r²SCAN+U+rVV10 shifted to the HSE06 gap run on KLiMnBr4 (P21/m) finished: refractive index at 589 nm (along b) = 1.77, refractive index at 589 nm (at 17° from c) = 1.78, refractive index at 589 nm (at 29° from a) = 1.82